According to transition-state theory on r2SCAN+rVV10, a single Ru adatom on the W(110) surface alloy with 25 at.% Sb in the outermost layer (remark: not checked against measurements; the adatom is metastable, as it's lower once it enters or rearranges the surface; the adatom is partly embedded, or the surface buckles under it; the added element's arrangement is assumed; the prefactor is assumed, and may be tenfold off) has a rate per path of the adatom exchange mechanism with a surface-layer atom at 25 °C of 1e+10 s⁻¹, a rate per path of the adatom exchange mechanism with a surface-layer atom at 100 °C of 3e+10 s⁻¹ and a rate per path of the adatom exchange mechanism with a surface-layer atom at 250 °C of 1e+11 s⁻¹.
According to transition-state theory on r2SCAN+rVV10, a single Cu adatom on the Cu_0.75Pd_0.25 surface alloy on Cu(100) (alloyed in the top layer only) (remark: not checked against measurements; the added element's arrangement is assumed; the prefactor is assumed, and may be tenfold off) has a rate per path of the adatom exchange mechanism with a surface-layer atom at 25 °C of 0.0017 s⁻¹, a rate per path of the adatom exchange mechanism with a surface-layer atom at 100 °C of 2.1 s⁻¹, a rate per path of the adatom exchange mechanism with a surface-layer atom at 250 °C of 6800 s⁻¹ and a rate per path of the adatom exchange mechanism with a surface-layer atom at 400 °C of 600000 s⁻¹.
According to transition-state theory on r2SCAN+rVV10, a lone Ru ad-atom on Ta(100) (remark: this method missed its lab check on barriers; the prefactor is assumed, and may be tenfold off) has a rate per path of the adatom exchange mechanism with a surface-layer atom at 25 °C of 3.6e-27 s⁻¹, a rate per path of the adatom exchange mechanism with a surface-layer atom at 100 °C of 2.4e-19 s⁻¹, a rate per path of the adatom exchange mechanism with a surface-layer atom at 250 °C of 2e-10 s⁻¹ and a rate per path of the adatom exchange mechanism with a surface-layer atom at 400 °C of 1.8e-05 s⁻¹.